Relaxed structures from a DFT study of these cases:
- solid BiNi(thd)2(hfac)3; molecular crystal, an ordered model of a disordered crystal
- gaseous BiNi(thd)2(hfac)3; an ordered model of a disordered crystal

They can include metastable forms, forms that only their symmetry keeps from distorting, and reference structures, such as a clean host or a free molecule. Many lattices were held, and may come from another functional.

The crystal (BiNiC37H41O10F18, net moment 8 μB), relaxed in rev-vdW-DF2 with the lattice free:
{"group": "P2_1/c", "cell": {"a": 11.126, "b": 13.444, "c": 31.358, "beta": 94.19}, "sites": [["Bi", "4e", 0.3073, 0.0921, 0.3915], ["C", "4e", 0.0219, 0.0967, 0.6408], ["C", "4e", 0.024, 0.2141, 0.8284], ["C", "4e", 0.034, 0.6899, 0.8814], ["C", "4e", 0.083, 0.5292, 0.8491], ["C", "4e", 0.0919, 0.0782, 0.2211], ["C", "4e", 0.0999, 0.1285, 0.6808], ["C", "4e", 0.1007, 0.0419, 0.6099], ["C", "4e", 0.1107, 0.5651, 0.4335], ["C", "4e", 0.1148, 0.5149, 0.8074], ["C", "4e", 0.1561, 0.1795, 0.8337], ["C", "4e", 0.1628, 0.6151, 0.0086], ["C", "4e", 0.1799, 0.0989, 0.9659], ["C", "4e", 0.1927, 0.027, 0.9342], ["C", "4e", 0.1955, 0.1138, 0.8034], ["C", "4e", 0.2035, 0.0502, 0.2936], ["C", "4e", 0.216, 0.063, 0.2454], ["C", "4e", 0.2183, 0.2387, 0.5039], ["C", "4e", 0.2481, 0.1861, 0.9692], ["C", "4e", 0.2751, 0.5325, 0.7292], ["C", "4e", 0.29, 0.5058, 0.5823], ["C", "4e", 0.2966, 0.1526, 0.2373], ["C", "4e", 0.3007, 0.6237, 0.0062], ["C", "4e", 0.311, 0.0701, 0.8063], ["C", "4e", 0.3293, 0.5875, 0.9617], ["C", "4e", 0.3402, 0.7312, 0.0157], ["C", "4e", 0.3431, 0.0055, 0.7681], ["C", "4e", 0.3488, 0.6602, 0.6239], ["C", "4e", 0.3653, 0.5548, 0.0399], ["C", "4e", 0.3696, 0.6542, 0.9312], ["C", "4e", 0.3747, 0.6854, 0.1684], ["C", "4e", 0.386, 0.5844, 0.5967], ["C", "4e", 0.4027, 0.1817, 0.6372], ["C", "4e", 0.4028, 0.7016, 0.8172], ["C", "4e", 0.4063, 0.6305, 0.8908], ["C", "4e", 0.4225, 0.74, 0.6366], ["C", "4e", 0.4506, 0.6845, 0.3795], ["C", "4e", 0.4625, 0.7089, 0.863], ["F", "4e", 0.01, 0.1933, 0.3443], ["F", "4e", 0.0222, 0.7141, 0.7131], ["F", "4e", 0.0287, 0.5622, 0.3991], ["F", "4e", 0.0458, 0.6509, 0.6495], ["F", "4e", 0.0487, 0.5742, 0.4692], ["F", "4e", 0.152, 0.2227, 0.0346], ["F", "4e", 0.1531, 0.1617, 0.4852], ["F", "4e", 0.1771, 0.6496, 0.4304], ["F", "4e", 0.1873, 0.5498, 0.5647], ["F", "4e", 0.2482, 0.5519, 0.2527], ["F", "4e", 0.2521, 0.6792, 0.1656], ["F", "4e", 0.2583, 0.0494, 0.1164], ["F", "4e", 0.3206, 0.2, 0.5237], ["F", "4e", 0.3302, 0.0575, 0.0531], ["F", "4e", 0.3745, 0.065, 0.7352], ["F", "4e", 0.4102, 0.7142, 0.2092], ["F", "4e", 0.4186, 0.5925, 0.1626], ["F", "4e", 0.4369, 0.5556, 0.2785], ["H", "4e", 0.0344, 0.0118, 0.2219], ["H", "4e", 0.0384, 0.2398, 0.6095], ["H", "4e", 0.0428, 0.1412, 0.2341], ["H", "4e", 0.0473, 0.0199, 0.5805], ["H", "4e", 0.0487, 0.1733, 0.7027], ["H", "4e", 0.0611, 0.554, 0.7824], ["H", "4e", 0.0902, 0.6696, 0.9103], ["H", "4e", 0.0904, 0.7312, 0.8599], ["H", "4e", 0.1048, 0.0939, 0.1872], ["H", "4e", 0.1144, 0.6652, 0.9854], ["H", "4e", 0.1144, 0.0858, 0.9893], ["H", "4e", 0.1319, 0.5384, 0.0021], ["H", "4e", 0.1343, 0.0951, 0.7759], ["H", "4e", 0.1388, 0.6365, 0.0408], ["H", "4e", 0.1395, 0.0638, 0.6981], ["H", "4e", 0.1416, 0.5254, 0.1249], ["H", "4e", 0.1738, 0.0914, 0.6012], ["H", "4e", 0.1744, 0.1752, 0.6711], ["H", "4e", 0.2208, 0.5992, 0.7346], ["H", "4e", 0.2554, 0.2228, 0.247], ["H", "4e", 0.2577, 0.6574, 0.6344], ["H", "4e", 0.2843, 0.5252, 0.6946], ["H", "4e", 0.2932, 0.7151, 0.4939], ["H", "4e", 0.3061, 0.7206, 0.8164], ["H", "4e", 0.3091, 0.1565, 0.2028], ["H", "4e", 0.317, 0.7499, 0.0483], ["H", "4e", 0.338, 0.023, 0.5351], ["H", "4e", 0.3431, 0.578, 0.0721], ["H", "4e", 0.3559, 0.662, 0.3811], ["H", "4e", 0.3581, 0.1864, 0.6047], ["H", "4e", 0.3585, 0.2348, 0.6577], ["H", "4e", 0.3657, 0.5434, 0.745], ["H", "4e", 0.3784, 0.7316, 0.9406], ["H", "4e", 0.3855, 0.1461, 0.2547], ["H", "4e", 0.3908, 0.1062, 0.6498], ["H", "4e", 0.4115, 0.6261, 0.8045], ["H", "4e", 0.4383, 0.741, 0.0144], ["H", "4e", 0.4465, 0.746, 0.2963], ["H", "4e", 0.4639, 0.5594, 0.0381], ["H", "4e", 0.4915, 0.6331, 0.3573], ["H", "4e", 0.4978, 0.6736, 0.4113], ["Ni", "4e", 0.3655, 0.143, 0.8921], ["O", "4e", 0.1372, 0.0105, 0.3834], ["O", "4e", 0.2138, 0.2122, 0.8675], ["O", "4e", 0.2629, 0.0268, 0.9042], ["O", "4e", 0.2765, 0.1011, 0.3186], ["O", "4e", 0.3135, 0.0064, 0.4551], ["O", "4e", 0.3308, 0.2158, 0.9461], ["O", "4e", 0.3937, 0.078, 0.8357], ["O", "4e", 0.4024, 0.5422, 0.8732], ["O", "4e", 0.4702, 0.2423, 0.3736], ["O", "4e", 0.4879, 0.5721, 0.5824]]}

A free molecule (1 Bi, 37 C, 18 F, 41 H, 1 Ni and 10 O atoms, net moment 2 μB), relaxed in rev-vdW-DF2:
108
pbc="F F F"
H 0.799 5.175 3.385
H -1.73 -1 4.989
H -5.482 2.296 -0.707
H 1.592 -3.842 0.606
H 1.887 -0.081 -4.41
H 0.598 -4.573 2.568
H -1.063 -5.032 3.027
H -0.467 -3.386 3.363
H -1.315 -4.659 -0.714
H -1.533 -5.774 0.657
H 0.106 -5.321 0.136
H -2.545 -2.5 2.142
H -3.05 -4.172 1.779
H -2.868 -2.977 0.463
H 3.736 -3.975 1.303
H 5.057 -3.893 0.117
H 3.438 -4.394 -0.412
H 4.251 -1.529 1.953
H 4.34 -0.281 0.682
H 5.581 -1.565 0.763
H 3.841 -0.886 -1.754
H 3.472 -2.573 -2.202
H 5.118 -2.136 -1.669
H -2.199 -1.585 -3.535
H -1.881 -2.478 -5.05
H -1.646 -0.71 -4.988
H 0.725 -1.167 -5.909
H 0.433 -2.915 -5.818
H 1.847 -2.221 -4.996
H 1.038 -3.368 -2.82
H -0.338 -4.029 -3.747
H -0.63 -3.085 -2.256
H 4.753 3.087 -2.687
H 3.581 2.763 -1.377
H 4.486 1.418 -2.125
H 1.422 3.525 -4.391
H 2.978 4.31 -4.015
H 1.792 4.009 -2.712
H 2.749 1.629 -5.493
H 4.27 2.417 -5.027
H 3.978 0.73 -4.553
F 0.815 4.932 -0.403
F 1.9 5.641 1.365
F 2.178 3.574 0.667
F 0.23 5.346 5.643
F -0.457 3.354 6.261
F -1.918 4.946 5.86
F -4.841 -1.503 3.689
F -5.309 0.355 4.765
F -3.98 -1.133 5.679
F -5.733 5.009 -0.306
F -6.811 3.76 1.15
F -5.434 5.323 1.847
F 1.5 -0.733 2.995
F 1.31 0.655 4.686
F 0.602 -1.417 4.878
F -2.992 0.838 -2.565
F -5.054 0.362 -1.971
F -3.39 -0.836 -1.192
O -0.669 3.238 1.094
O -1.762 3.082 3.809
O -3.446 1 2.943
O -3.54 3.538 1.699
O -0.713 -1.461 0.675
O 1.975 -0.6 -0.051
O -0.355 -0.626 -2.007
O 1.303 1.714 -1.686
C 0.064 4.452 3.045
C -1.828 -0.3 4.163
C -4.586 2.322 -0.092
C 1.242 -2.822 0.482
C 1.387 0.146 -3.476
C 0.1 4.05 1.709
C -0.846 3.934 3.984
C -3.122 0.14 3.804
C -4.467 3.347 0.874
C -0.679 0.119 3.504
C -3.591 1.386 -0.335
C -0.125 -2.598 0.762
C 2.2 -1.87 0.144
C 0.35 -0.712 -3.1
C 1.801 1.313 -2.802
O -0.583 0.919 2.51
O -2.474 1.239 0.281
C 1.251 4.573 0.831
C -0.741 4.409 5.448
C -4.325 -0.532 4.504
C -5.619 4.38 0.905
C 0.686 -0.36 4.025
C -3.775 0.426 -1.519
C -0.439 -4.212 2.636
C -0.919 -4.945 0.272
C -2.448 -3.323 1.419
C 3.981 -3.712 0.262
C 4.51 -1.344 0.898
C 4.047 -1.937 -1.509
C -1.544 -1.644 -4.414
C 0.789 -2.044 -5.247
C 0.004 -3.17 -3.149
C 3.99 2.382 -2.322
C 2.222 3.604 -3.638
C 3.496 1.711 -4.688
C -0.988 -3.766 1.263
C 3.677 -2.241 -0.041
C -0.079 -1.883 -3.994
C 2.881 2.232 -3.384
Ni -2.1 2.205 2.055
Bi 0.071 0.516 -0.16

A free molecule (1 Bi, 37 C, 18 F, 41 H, 1 Ni and 10 O atoms, net moment 2 μB), relaxed in rev-vdW-DF2:
108
pbc="F F F"
H 3.535 4.183 -2.675
H 4.233 -2.47 -2.369
H 3.69 0.215 4.562
H -2.263 -2.793 -2.281
H -3.858 1.281 2.494
H -1.011 -4.407 -3.102
H 0.195 -5.573 -2.508
H 0.719 -3.976 -3.101
H -1.437 -4.315 0.666
H -1.115 -5.764 -0.32
H -2.302 -4.559 -0.876
H 1.977 -3.728 -0.853
H 1.324 -5.3 -0.321
H 1.086 -3.838 0.677
H -3.388 -2.246 -4.069
H -4.87 -1.27 -4.052
H -4.416 -2.193 -2.603
H -2.008 -0.198 -4.747
H -2.178 1.328 -3.836
H -3.541 0.713 -4.816
H -3.693 1.446 -1.794
H -4.607 0.008 -1.26
H -5.059 0.837 -2.774
H -4.488 -2.936 1.688
H -3.186 -2.396 0.586
H -4.645 -1.39 0.811
H -1.507 -2.667 2.547
H -2.869 -3.187 3.581
H -1.82 -1.837 4.089
H -3.897 -0.291 4.325
H -4.814 -1.767 3.94
H -5.118 -0.285 3.018
H -3.539 5.255 0.217
H -2.203 4.246 -0.413
H -3.877 3.62 -0.408
H -1.736 4.162 3.344
H -2.302 5.572 2.409
H -0.95 4.576 1.794
H -5.028 3.063 1.814
H -4.154 3.3 3.358
H -4.643 4.701 2.382
F 0.81 4.812 -0.203
F 1.404 5.081 -2.295
F 0.217 3.324 -1.713
F 5.58 3.807 -3.739
F 6.061 1.672 -3.559
F 6.999 3.128 -2.207
F 4.905 -3.775 0.533
F 6.637 -2.432 0.69
F 6.153 -3.372 -1.232
F 4.99 2.932 4.693
F 6.057 1.01 4.776
F 6.619 2.516 3.28
F 1.012 -0.585 -3.367
F 2.934 0.004 -4.249
F 2.464 -2.125 -3.954
F 0.31 -0.087 3.759
F 1.866 -1.242 4.796
F 1.101 -1.936 2.861
O 2.337 2.533 -0.028
O 4.925 1.631 -1.039
O 4.61 -0.746 0.463
O 4.611 1.769 1.761
O 0.343 -1.695 -0.552
O -1.471 0.365 -1.578
O -1.358 -0.569 1.308
O -1.193 2.257 0.782
C 3.576 3.431 -1.892
C 3.984 -1.676 -1.669
C 3.58 0.489 3.516
C -1.654 -2.017 -1.827
C -2.925 1.13 1.964
C 2.487 3.312 -1.028
C 4.705 2.593 -1.826
C 4.682 -1.618 -0.443
C 4.531 1.369 2.949
C 2.98 -0.776 -2.008
C 2.487 0.005 2.815
C -0.499 -2.461 -1.143
C -2.054 -0.701 -2.055
C -2.447 -0.183 1.903
C -2.308 2.273 1.422
O 2.534 0.205 -1.319
O 2.19 0.2 1.58
C 1.237 4.159 -1.313
C 5.842 2.811 -2.847
C 5.619 -2.803 -0.114
C 5.574 1.963 3.925
C 2.339 -0.885 -3.402
C 1.447 -0.831 3.572
C -0.069 -4.505 -2.542
C -1.335 -4.686 -0.366
C 1.128 -4.217 -0.354
C -4.016 -1.597 -3.44
C -2.706 0.421 -4.161
C -4.209 0.54 -2.14
C -3.932 -2.059 1.32
C -2.299 -2.317 3.222
C -4.329 -0.881 3.502
C -3.146 4.228 0.15
C -1.911 4.546 2.326
C -4.263 3.669 2.326
C -0.187 -3.964 -1.102
C -3.253 -0.363 -2.947
C -3.253 -1.342 2.51
C -2.93 3.666 1.571
Ni 3.57 0.963 0.258
Bi 0.072 0.511 -0.007
